Computed values

orthorhombic Sc₂CuGa₃ [Fmmm, No. 69]; DFT (r2SCAN); ε1 at 633 nm 0.52; imaginary part of the relative permittivity at 633 nm 16
AcTiAsO2 [Cmcm]; DFT (r2SCAN); ε1 at 633 nm 8.2; imaginary part of the relative permittivity at 633 nm 6.3
tetragonal LaPtGeSi₂ [I4mm, No. 107]; DFT (r2SCAN); ε1 at 633 nm 7.6; imaginary part of the relative permittivity at 633 nm 24
tetragonal ZrTiIn₂ [P4/mmm, No. 123]; DFT (r2SCAN); ε1 at 633 nm 2.2; imaginary part of the relative permittivity at 633 nm 17
D022 Mn₃Ge; DFT (r2SCAN); ε1 at 633 nm 4.9; imaginary part of the relative permittivity at 633 nm 22
tetragonal Nb₅Mo₄Ir [P4/mmm, No. 123]; DFT (r2SCAN); ε1 at 633 nm -8.4; imaginary part of the relative permittivity at 633 nm 27
SnBiAs2 [R3m]; r2SCAN+rVV10; ε1 at 633 nm 3.4; imaginary part of the relative permittivity at 633 nm 27
tetragonal Mo₂Rh₉Cu [P4/mmm, No. 123]; DFT (r2SCAN); ε1 at 633 nm -26; imaginary part of the relative permittivity at 633 nm 57
monoclinic Mg₄Ag₃Ga₂ [C2/m, No. 12]; DFT (r2SCAN); ε1 at 633 nm -21; imaginary part of the relative permittivity at 633 nm 22
orthorhombic La₃Zn₃Al₈ [Immm, No. 71]; DFT (r2SCAN); ε1 at 633 nm -2.9; imaginary part of the relative permittivity at 633 nm 31
hexagonal Zr₂V₃Ru [P6₃/mmc, No. 194]; DFT (r2SCAN); ε1 at 633 nm -5.3; imaginary part of the relative permittivity at 633 nm 28
HfTaTe4 [P2/m]; r2SCAN+rVV10; ε1 at 633 nm 2.2; imaginary part of the relative permittivity at 633 nm 4.7
orthorhombic WRh₂Cu [Pmmn, No. 59]; DFT (r2SCAN); ε1 at 633 nm 9.4; imaginary part of the relative permittivity at 633 nm 36
orthorhombic Zr₃Rh₄Cu [Pmmm, No. 47]; DFT (r2SCAN); ε1 at 633 nm 9.3; imaginary part of the relative permittivity at 633 nm 23
Hf2Rh3Al [P-3m1]; DFT (r2SCAN); ε1 at 633 nm 2.0; imaginary part of the relative permittivity at 633 nm 14
monoclinic Pd₂Ag₄Au₃ [C2/m, No. 12]; DFT (r2SCAN); ε1 at 633 nm -7.8; imaginary part of the relative permittivity at 633 nm 12
tetragonal Sr₂Zn₃InGe₄ [P4̄m2, No. 115]; DFT (r2SCAN); ε1 at 633 nm 7.2; imaginary part of the relative permittivity at 633 nm 24
tetragonal Zr₄ZnP [P4/mcc, No. 124]; DFT (r2SCAN); ε1 at 633 nm -3.0; imaginary part of the relative permittivity at 633 nm 22
orthorhombic Sc₃Au [Immm, No. 71]; DFT (r2SCAN); ε1 at 633 nm -2.4; imaginary part of the relative permittivity at 633 nm 13
tetragonal Ca₂FeZnN [P4/mmm, No. 123]; DFT (r2SCAN); ε1 at 633 nm 1.6; imaginary part of the relative permittivity at 633 nm 12
orthorhombic La₂YRhAl₃Si₂ [Amm2, No. 38]; DFT (r2SCAN); ε1 at 633 nm 7.5; imaginary part of the relative permittivity at 633 nm 26
rhombohedral Ag₆InGa₈ [R3̄, No. 148]; DFT (r2SCAN); ε1 at 633 nm -25; imaginary part of the relative permittivity at 633 nm 27
hexagonal CaMgGa [P6̄2m, No. 189]; DFT (r2SCAN); ε1 at 633 nm -7.0; imaginary part of the relative permittivity at 633 nm 21
monoclinic Hf₄InN [P2/m, No. 10]; DFT (r2SCAN); ε1 at 633 nm 1.4; imaginary part of the relative permittivity at 633 nm 20
orthorhombic Ni₃AuN [Pmmm, No. 47]; DFT (r2SCAN); ε1 at 633 nm -5.7; imaginary part of the relative permittivity at 633 nm 19
rhombohedral Pb₄ZrSb₃O₁₃ [R3m, No. 160]; DFT (r2SCAN); ε1 at 633 nm 4.1; imaginary part of the relative permittivity at 633 nm 0.63
orthorhombic PdIn [Cmcm, No. 63]; DFT (r2SCAN); ε1 at 633 nm -11; imaginary part of the relative permittivity at 633 nm 6.8
monoclinic Sr₂Mg₃Zn₂ [C2/m, No. 12]; DFT (r2SCAN); ε1 at 633 nm -13; imaginary part of the relative permittivity at 633 nm 11
SrPd2Bi [R-3m]; r2SCAN+rVV10; ε1 at 633 nm -4.8; imaginary part of the relative permittivity at 633 nm 12
tetragonal Pd₅Cu₄Ga [P4/mmm, No. 123]; DFT (r2SCAN); ε1 at 633 nm -9.9; imaginary part of the relative permittivity at 633 nm 17
rhombohedral Y₈CP₃Se₃ [R3̄m, No. 166]; DFT (r2SCAN); ε1 at 633 nm 3.4; imaginary part of the relative permittivity at 633 nm 3.7
monoclinic Sc₂Pt₃Cu₂ [C2/m, No. 12]; DFT (r2SCAN); ε1 at 633 nm -6.3; imaginary part of the relative permittivity at 633 nm 19